First-principles data

* the reaction Nb(N(CH3)2)5(g) + 2 SiCl4(g) + 3/2 H2(g) → NbSi2(s) + 5 HCN(g) + 5 CH4(g) + 8 HCl(g): ωB97M(2) with measured sublimation enthalpies and rev-vdW-DF2's formation energy of the solid (remark: the same calculation in ωB97M-V missed its lab check) change in enthalpy on reaction, ΔH, at 298 K 8.58 eV
* gas-to-solid reaction forming one Mo(s) from MoCl4(g) and 2/3 (CH3)2NNH2(g), with 4/3 HCN(g) and 4 HCl(g) as by-products: ωB97M(2) with measured sublimation enthalpies (remark: the same calculation in ωB97M-V missed its lab check) change in enthalpy on reaction, ΔH, at 298 K 0.99 eV
* the reaction Ru(C2H5)Cp(CO)2(g) + 19 O3(g) → Ru(s) + 7 CO2(g) + 2 CO(g) + 19 O2(g) + 5 H2O(g): CCSD(T) with measured sublimation enthalpies change in enthalpy on reaction, ΔH, at 298 K -69.56 eV
* reaction Rh(C2H4)2Cp(g) + 2 AlH(CH3)2(g) → RhAl(s) + AlCp(g) + 1/3 CH2CHCCH(g) + 2 C2H4(g) + H2(g) + 8/3 CH4(g): CCSD(T) with measured sublimation enthalpies and rev-vdW-DF2's formation energy of the solid change in enthalpy on reaction, ΔH, at 298 K -2.37 eV